Simulation summary

1. Zn3Ni12Hf (Im-3m), wavelength: 633, thickness: 10: PBEsol, from the optical spectrum plasma frequency of the conduction electrons 3.78 eV
2. M-NbGdO4: r²SCAN absolute ratio of negative- to positive-Grüneisen mode contributions to thermal expansion at 300 K, calculated with r²SCAN 0.00 %, r2SCAN full-QHA average linear CTE at 300 K 11.5 ppm/K, isentropic pressure derivative of temperature (∂T/∂p)_S at 300 K (r2SCAN meta-GGA) 3.77 K/GPa
3. Er2(SO4)3 (Pbcn): HSE06 (remark: without LO-TO splitting) maximum zone-center phonon frequency (no LO-TO splitting) 1305 1/cm
4. Ga3CuHf2 (P3m1), (11-20) surface: r²SCAN work function 4.44 eV
5. BiAl2P (I-42d): strained cells' stresses (r²SCAN+rVV10) AMSET input longitudinal modulus 116 GPa
6. Sc4Ru7Ge6 (Im-3m): r²SCAN shear elastic modulus 85 GPa, tensile modulus 218 GPa
7. Sb8Te3 (R-3m): r²SCAN+D4 average volume per atom 31.8 Å³/atom
8. SrZn2O3 (Cmc21): PBEsol, Reuss's bound at 300 K Reuss-averaged bulk modulus at 300 K (PBEsol) 107.4 GPa
9. Ti8C4N (R-3m): r²SCAN E_form -1.02 eV per atom
10. Sn3BaO4 (P-62c): G₀W₀@r²SCAN calculated smallest vertical QP gap minus fundamental QP gap (G₀W₀ without e–h interaction) 0.00 eV
11. Mn2Pd5Cu (I4/mmm): Meep, on r²SCAN photomask dense-line image contrast 94.1 %, two-pitch best-focus delta of the mask 13.3 nm
12. double perovskite UCaSr2O6, temperature: 300, mass of: Sr, mass: 40.1: Boltzmann equation in r²SCAN, with Sr's mass set to 40.1 Tr(κph)/3 at T = 300 K from the phonon Boltzmann equation at the r2SCAN level, with one atomic species assigned a different mass 3.34 W m-1 K-1, maximum directional κL at 300 K from the r2SCAN phonon Boltzmann transport equation with one element's mass modified 3.54 W m-1 K-1, lowest directional κL at 300 K (r2SCAN, phonon BTE, mass of one element altered) 3.22 W m-1 K-1, κ_lat anisotropy ratio (max/min) at 300 K from the r2SCAN phonon BTE with mass substitution on a single element 1.10, κ_lat (avg., isotopically pure, 300 K, r2SCAN-BTE, mass of one element modified) 3.35 W m-1 K-1, average phonon linewidth-to-frequency ratio at 300 K from the r2SCAN Boltzmann transport equation with the mass of one element modified 3.11 %